{"compound": "zinc-blende BN", "system": "As_B defect, electrically neutral", "method": "r2SCAN + T-matrix and Boltzmann transport", "remark": "this method missed its lab check", "defect density threshold for 10% suppression of κ_ph at T = 300 K [cm⁻³]": 2e+18, "defect density threshold for 50% suppression of κ_ph at T = 300 K [cm⁻³]": 3.3e+19}
{"compound": "gaseous Sc(NH2)3", "method": "PBE0-D3(BJ)", "molecular dipole moment [D]": 0.00, "E_HOMO [eV]": -6.69, "computed ΔE_HOMO-LUMO [eV]": 5.59, "ZPE [kJ mol⁻¹]": 190.9, "standard molar entropy at 298 K [J/(mol K)]": 343, "strongest IR band position (harmonic) [cm-1]": 667}
{"compound": "elementary step C2H2* + O* → CHC* + OH* on Ru(0001)", "method": "harmonic transition-state theory on RPBE//rev-vdW-DF2", "common logarithm of the rate constant of the forward reaction in s⁻¹ per site, at 200 °C and unit coverages": -4.8, "common logarithm of the rate constant of the forward reaction in s⁻¹ per site, at 300 °C and unit coverages": -1.6, "common logarithm of the rate constant of the forward reaction in s⁻¹ per site, at 400 °C and unit coverages": 0.6, "log10 k_b (s⁻¹ per site, unit coverages) at 300 °C": 3.6}
{"compound": "the gas-phase ion-pair formation e⁻ + AsH2(OtBu) → AsH2⁻ + OtBu⁺ (rearranged) + e⁻", "method": "ωB97M-V//ωB97X-D3(BJ)", "remark": "not checked against measurements", "thermochemical onset at 0 K [eV]": 7.41}
{"compound": "Si(110) with H termination away from the reaction site", "system": "reaction SiH2Cl2(g) → SiHCl2* + H* (dissociative adsorption; SiHCl2 goes to the Ge atom and H to the Si atom) at two bonded surface atoms (bare Si and bare Ge), 1.25 nm² surface cell", "method": "HSE06-D3(BJ)//r2SCAN+rVV10 with a ωB97M-V cluster correction", "remark": "r2SCAN+rVV10 missed its lab check on barriers", "energy barrier measured from the adsorbed state [eV]": 0.53, "ΔE‡ measured from the infinitely separated reactants [eV]": 0.04, "reverse barrier [eV]": 2.32, "overall energy barrier (largest rise from any state to a later one) [eV]": 0.53}
{"compound": "an interstitial O2 molecule in amorphous InGaZnO4 of low density (5.24 g/cm³)", "system": "at a site beside a void where it rests at charge 0 as a triplet O2 molecule, with O bonded to no metal, and O bonded to no metal", "method": "DFT-r2SCAN", "remark": "a learned potential made the glass; not checked against measurements, and a related check on crystals missed; one site in one model", "transition level (0/2−) below E_c [eV]": 0.13, "acceptor level (0/−) below E_c [eV]": -0.34, "double acceptor level (−/2−) below E_c [eV]": 0.61}
{"compound": "gaseous Ga(O2CH)2", "system": "name: bis(formato)gallium", "method": "ωB97X-D3(BJ)", "center-to-ligand d_min(Ga–O) [Å]": 1.995, "longest Ga–O distance from the central atom to a ligand [Å]": 2.141, "smallest O–Ga–O bond angle [°]": 64, "largest ∠O–Ga–O [°]": 146}
{"compound": "Ru2Si", "space_group": "Pnma, #62", "system": "isolated [010] nanowire with a diameter of 0.45 nm, made, 5 atoms/cell, cell formula Ru3Si2", "method": "DFT-r2SCAN", "remark": "magnetic here, unlike the bulk, perhaps spuriously; a lower magnetic state may have been missed", "DOS at E_F [states/(eV atom)]": 0.351}
{"compound": "CH adsorbed on Co/Si-terminated CoSi(100)", "method": "rev-vdW-DF2", "Bader charge on the adsorbate (net) [e]": -1.59, "Δφ on adsorption at 1.17 nm² per adsorbate [eV]": -0.10, "highest harmonic vibrational frequency of the adsorbate [cm-1]": 3039}
{"compound": "amorphous In-Ga-Zn oxide (In:Ga:Zn = 10:1:1)", "system": "In atom (with a share of the trapped electrons; neighbours O at 2.13, 2.15, 2.18 and 2.59 Å; nearest metal In at 2.91 Å; 4.44 Å from the defect) at interstitial H (charge -1; as a hydroxyl; nearest metals Ga at 2.4 Å, In at 2.4 Å, Zn at 2.6 Å, In at 2.8 Å and In at 3.1 Å)", "method": "LAK ΔSCF on r2SCAN geometries", "remark": "not checked against measurements; a learned potential made the glass; metals trap two of the electrons, and in HSE06 such forms are almost never as stable as charge +1; includes a lasting rearrangement of the glass; without the cell's charged background, about 0.2 eV higher per unit of positive charge", "In 3d XPS binding energy shift vs. the mean over In atoms in the defect-free film [eV]": -0.20}
{"compound": "O-vacancy defect near the interface of an amorphous Al2O3 film on amorphous In3GaZn2O8", "system": "a-Al2O3 side, 3.3 Å from interface 1, site with 4 Al nearest neighbors", "method": "TASK", "remark": "one site in one model; shallow levels aren't counted; a lower structure may be missing", "q for E_VBM ≤ E_F ≤ E_CBM in a-In3GaZn2O8 [e]": 2}
{"compound": "a free-standing (101) film of 2 cation layers cut from tetragonal (P42/nmc) Hf0.5Zr0.5O2", "system": "indexed on a 3.6 × 3.6 × 5.2 Å cell, Hf and Zr in alternate planes, with 4 × (O replaced by 2 F) on each face per 45 Å² cell", "method": "one-shot HSE06 on r2SCAN+rVV10 orbitals and geometries", "remark": "not checked against measurements", "total energy of the corresponding bulk phase relative to the bulk m-phase (P21/c) [meV per cation]": 125.9}
{"compound": "HfF4(100) facet", "system": "reaction Hf(NH3)2* + 4 F* → Hf vacancy + HfF4(NH3)2(g) at a top Hf atom (originally bonded to 6 F), 1.52 nm² surface cell", "method": "ωB97M-V//r2SCAN+rVV10", "remark": "not checked against measurements", "E_des of the etch product [eV]": 4.55}
{"compound": "diamond cubic Si", "space_group": "Fd-3m", "system": "In on Si's site next to interstitial O, charge +1, atom: O with 2 Si at 1.64 to 1.68 Å, part of the defect", "method": "PBEsol ΔSCF on r2SCAN geometries", "remark": "such values missed their lab check; one k-point can split like atoms by about 0.3 eV; less sure, as charge may have moved towards the hole", "ΔE_B(O 1s) relative to O_i (q = 0) [eV]": 0.66}
{"compound": "a free-standing (001) film of 3 cation layers cut from rutile (P42/mnm) TiO2", "system": "bare, held to its symmetry", "method": "r2SCAN+rVV10", "remark": "not checked against measurements; keeps its phase only while its symmetry is held", "separation of cation layers 1 and 2 (layer 1 outermost, mean of the two faces) [Å]": 1.349}
{"compound": "Pt(CH3)2 adsorbate on Pt(111)", "method": "RPBE//rev-vdW-DF2", "remark": "the same calculation in rev-vdW-DF2 missed its lab check", "ΔE_f (vs. Pt(s), CH4(g), H2(g)) [eV]": 1.83}
{"compound": "HgIn", "space_group": "R-3m", "system": "r2SCAN structure", "method": "r2SCAN with spin–orbit coupling", "a-axis ρ₀λ figure of merit in the constant-mean-free-path approximation [×10⁻¹⁶ Ω m²]": 9.02, "(ρ₀λ)_c, constant mean free path [×10⁻¹⁶ Ω m²]": 7.69, "ρ_0λ from the directionally averaged conductivity in the constant-mean-free-path approximation [×10⁻¹⁶ Ω m²]": 8.53}
{"compound": "HI adsorbed on bare Rh(111)", "system": "coverage 1.01 per nm², reacted: split into I (on Rh) and H (on Rh), 1 I-H bond opened", "method": "RPBE", "remark": "the same calculation in r2SCAN+rVV10 missed its lab check; other products may be lower", "energy of reactive adsorption from the gas phase, negative for exothermic adsorption [eV]": -2.06}
{"compound": "cubic Y2O3", "system": "F_O-F_O pair, most favourable atomic arrangement for each defect charge", "method": "DD-r2SCAN", "remark": "the supercell may bias an open shell's anisotropy; not checked against measurements", "lowest (most negative or least positive) strain derivative of the formation energy among defect orientations, (001) biaxial tension, charge state -1, Fermi level at the valence band maximum [meV/%]": -111, "biaxial strain coefficient of the defect formation energy ((001) plane, tensile positive), highest value over all orientations, charge state -1, Fermi energy at the valence-band edge [meV/%]": -74, "strain derivative of the defect formation energy for uniaxial stress along [110] (tensile strain positive), charge state -1, E_F at the VBM, minimum over defect orientations [meV/%]": -52, "strain coefficient of the formation energy (tension positive) for uniaxial loading along [110] with free lateral relaxation, most positive over orientations, charge -1, Fermi level at E_V [meV/%]": -20}
{"compound": "two-atom system of uncharged C and Zn in free space", "system": "lowest-energy state found, μ > 0 for Zn(δ+) polarity", "method": "scalar-relativistic r2SCAN", "μ(R = 0.4 Å) [D]": -1.05, "μ(R = 0.45 Å) [D]": -0.02, "μ(R = 0.5 Å) [D]": -1.19, "μ(R = 0.6 Å) [D]": -1.69, "μ(R = 0.7 Å) [D]": -1.54, "μ(R = 0.8 Å) [D]": 0.60}
{"compound": "amorphous In-Ga-Zn-O (In:Ga:Zn = 2:1:2)", "system": "O atom (bonded to 1 In, 1 Ga and 1 Zn; to 1 In, 2 Ga and 1 Zn without the defect; 1.58 Å from the defect) at an O vacancy holding two H (charge +2; as one H on metal and a hydroxyl; the missing O was bonded to 2 In, 1 Ga and 1 Zn; nearest metals Zn at 1.9 Å, In at 2.2 Å, Ga at 2.4 Å, In at 2.6 Å and Zn at 3.2 Å)", "method": "LAK on r2SCAN geometries", "remark": "such values missed their lab check; a learned potential made the glass", "¹⁷O C_Q [MHz]": -3.29}
{"compound": "gas-phase ion-pair formation e⁻ + Al(nPr)Cl → Al(nPr)⁺ + Cl⁻ + e⁻", "method": "B2GP-PLYP-D3(BJ)//ωB97X-D3(BJ)", "remark": "not checked against measurements", "thermochemical onset at 0 K [eV]": 7.45}
{"compound": "free-standing (111) slab of monoclinic (P21/c) ZrO2 with 6 cation layers", "system": "zero adsorbate coverage", "method": "r2SCAN+rVV10", "remark": "not checked against measurements", "⟨M–O⟩ bond length of 2-coordinated surface O atoms [Å]": 2.01, "avg. Bader charge of surface O (CN = 2) [e]": -1.26, "⟨M–O⟩ bond length of 3-coordinated surface O atoms [Å]": 2.16, "avg. Bader charge of surface O (CN = 3) [e]": -1.34, "⟨M–O⟩ bond length of 4-coordinated surface O atoms [Å]": 2.22, "avg. Bader charge of surface O (CN = 4) [e]": -1.35}
{"compound": "Pt3Sb2", "space_group": "Ibam, #72", "system": "r²SCAN meta-GGA geometry, axes labelled b, a, c from longest to shortest", "method": "DFT-r2SCAN", "a-axis ρ₀λ figure of merit in the constant-mean-free-path approximation [×10⁻¹⁶ Ω m²]": 27.7, "ρ₀λ product along b (constant mean free path approximation) [×10⁻¹⁶ Ω m²]": 21.5, "(ρ₀λ)_c, constant mean free path [×10⁻¹⁶ Ω m²]": 21.6, "ρ_0λ from the directionally averaged conductivity in the constant-mean-free-path approximation [×10⁻¹⁶ Ω m²]": 23.3}
{"compound": "hydrogenated amorphous silicon carbonitride (a-SiCN:H, 39 at.% H, Si36N22C28H54 cell)", "system": "reaction Si-C + H2 → Si-H + H-C of one molecule with one Si-C bond, for the bond with the lowest-energy transition state found", "method": "PBE0-D3(BJ) on r2SCAN+rVV10 geometries", "remark": "barely checked against measurements; the glass is a bond-switching model; probably about 0.2 eV too low, to judge by coupled cluster on molecules", "reaction barrier measured from the molecule's most stable state beside the bond [eV]": 1.86}
{"compound": "cubic Dy2O3", "system": "S_O defect", "method": "G₀W₀@r2SCAN + r2SCAN relaxation energies", "remark": "an unsure finite-size correction; the host's gap may be too narrow; not converged with the cell's size; not checked against measurements; 4f levels left out", "transition level (6+/4+) above E_v [eV]": 0.78}
{"compound": "the reactant complex of the gas-phase oxidative addition CuCl + CH3CH2I → Cu(C2H5)ClI", "system": "singlet", "method": "ωB97X-D3(BJ)", "r(C–I) of the scissile bond [Å]": 2.14, "MBO(C–I) for the bond broken during the reaction": 0.99, "r(Cu–C) for the bond made in the reaction [Å]": 3.38, "Mayer bond order of the new Cu–C bond made by the reaction": 0.00, "r(Cu–I) for the bond made in the reaction [Å]": 2.45, "Mayer bond order of the new Cu–I bond made by the reaction": 0.65}
{"compound": "the 180° domain wall on (11-20) in wurtzite Al0.917In0.083N", "system": "the armchair inversion boundary, one random arrangement of 240 sites", "method": "r2SCAN+rVV10", "a-axis lattice constant of the single-domain state [Å]": 3.137, "c-axis length of the single-domain crystal [Å]": 5.040}
{"compound": "2H-WS2", "system": "Y_W defect", "method": "r2SCAN+rVV10", "Bader charge on Y for defect charge state q = -2 [e]": 1.70, "Bader charge on Y for defect charge state q = -3 [e]": 1.67}
{"compound": "CaGa2Al2", "space_group": "I4/mmm, #139", "system": "after r2SCAN structural relaxation", "method": "DFT-HSE06", "G/A (ballistic) across (001) [×10¹⁵ S/m²]": 0.281, "G/A (ballistic) across (100) [×10¹⁵ S/m²]": 0.457, "G/A (ballistic) across (110) [×10¹⁵ S/m²]": 0.465, "G/A (ballistic) across (101) [×10¹⁵ S/m²]": 0.436, "G/A (ballistic) across (111) [×10¹⁵ S/m²]": 0.454}
{"compound": "gas-phase dissociative ionization e⁻ + Ru(CO)3(thf) → Ru(CO)3⁺ + THF + 2 e⁻", "system": "thf: tetrahydrofuran", "method": "B2GP-PLYP-D3(BJ)//ωB97X-D3(BJ)", "remark": "not checked against measurements", "thermochemical onset at 0 K [eV]": 9.24}
{"compound": "β-Si3N4", "space_group": "P63/m, #176", "system": "Ti_Si-H_i pair, charge 0, spin 1/2, about Cs symmetry, nucleus: Si with 4 N at 1.69 to 1.76 Å, 2.96 Å from the atom with the most spin, mean of 2 alike", "method": "r2SCAN on HSE06 geometries", "remark": "the isotropic part lacks core polarization", "isotropic hyperfine interaction with the ²⁹Si nucleus [MHz]": -6.66, "anisotropic part b of the silicon-29 hyperfine interaction (where A∥ = a + 2b) [MHz]": 0.45}